formula  symmetry  case  theory  calculated energy gap [eV]
trigonal ordered In0.5Ga0.5P0.5As0.5  P3m1  on the lattice of InAlPAs  HSE06  1.1
BaWS4  I41/amd  -  LDA  1.3
rhombohedral Al5As2NP2  R3m  -  HSEsol  0.7
orthorhombic ordered In0.75Al0.25P0.25Sb0.75  Amm2  -  rVV10  0.0